reactant complex of the gas-phase ligand exchange Sn(N(CH3)2)4 + Zn(C2H5)2 → Sn(N(CH3)2)3(C2H5) + Zn(N(CH3)2)(C2H5), singlet state; ωB97X-D3(BJ); tin–nitrogen distance for the bond that the reaction cleaves 2.03 Å; Sn–N Mayer BO (bond cleaved in the reaction) 0.77; zinc–carbon distance for the bond that the reaction cleaves 2.01 Å; Zn–C Mayer BO (bond cleaved in the reaction) 0.95; Sn-C internuclear distance for the bond formed in going from reactants to products 4.01 Å; Mayer bond order of the Sn–C bond formed in the reaction 0.00